Computed values

- Ac2O2Se (space group I4/mmm), (103) surface: r2SCAN+rVV10 ionization energy 4.00 eV
- HfS2 (space group #194), (0001) surface plane: r2SCAN+rVV10 ionization energy 6.94 eV
- C5H4 (space group #11), (001) surface plane: r2SCAN+rVV10 ionization energy 4.59 eV
- FeLiP2O7 (space group #5), (20-1) surface plane: r2SCAN+U ionization energy 7.43 eV
- BiAu2Ba2Cs (space group #164), (0001) surface plane: r2SCAN+rVV10 ionization energy 1.67 eV
- NiLiOF (space group #59), (001) surface plane: r2SCAN+U ionization energy 4.98 eV
- GaTiTaO6 (space group P42nm), (110) surface: DFT (r2SCAN) ionization energy 7.93 eV
- Mn3SrO4 (space group #186), (10-10) surface plane: r2SCAN+U ionization energy 2.79 eV
- ice VIII (H2O) (space group I41/amd), (101) surface: DFT (r2SCAN) ionization energy 8.31 eV
- AlScCO (space group #186), (10-10) surface plane: DFT (r2SCAN) ionization energy 4.15 eV
- SrCsI3 (space group #62), (101) surface plane: DFT (r2SCAN) ionization energy 6.04 eV
- Be2MgH6 (space group #15), (100) surface plane: DFT (r2SCAN) ionization energy 7.39 eV
- MnBeO3 (space group #148), (0001) surface plane: r2SCAN+U ionization energy 7.46 eV
- γ-FeNaO2, (100) surface plane: DFT (r2SCAN) ionization energy 4.41 eV
- RbF (space group Pm-3m), (211) surface: DFT (r2SCAN) ionization energy 5.77 eV
- Ag2NiF4 (space group Pbam), (010) surface: DFT (r2SCAN) ionization energy 6.41 eV
- TiTa2ON4 (space group Pmma), (001) surface: DFT (r2SCAN) ionization energy 6.04 eV
- LiBeSc5V2N8 (space group P2/m), (001) surface: DFT (r2SCAN) ionization energy 2.35 eV
- MnBaO2 (space group #74), (001) surface plane: DFT (r2SCAN) ionization energy 2.57 eV
- CaBa2TeO6 (space group #225), (111) surface plane: r2SCAN+rVV10 ionization energy 3.44 eV
- RbAlSiTe4 (space group I222), (010) surface: DFT (r2SCAN) ionization energy 5.30 eV
- BeBr2 (space group #57), (100) surface plane: r2SCAN+rVV10 ionization energy 6.88 eV
- V6Al7LaO18 (space group #148), (5-3-22) surface plane: DFT (r2SCAN) ionization energy 2.28 eV
- SiNBr (space group #14), (100) surface plane: r2SCAN+rVV10 ionization energy 6.94 eV
- Sn2Hg3Cs2 (space group #199), (100) surface plane: DFT (r2SCAN) ionization energy 2.30 eV
- Li2MnN2 (space group Ibam), (010) surface: DFT (r2SCAN) ionization energy 3.08 eV
- Mg6SbAs3 (space group #206), (111) surface plane: DFT (r2SCAN) ionization energy 4.53 eV
- LiK2CsGe2Si2 (space group #63), (100) surface plane: DFT (r2SCAN) ionization energy 2.53 eV
- W2O5I2 (space group #15), (100) surface plane: r2SCAN+D4 ionization energy 5.78 eV
- AlZnSbSe (space group #160), (11-20) surface plane: r2SCAN+rVV10 ionization energy 5.21 eV
- RbCO2N4 (space group #15), (11-3) surface plane: r2SCAN+rVV10 ionization energy 5.25 eV
- MnNiMgO4 (space group #65), (101) surface plane: r2SCAN+U ionization energy 5.83 eV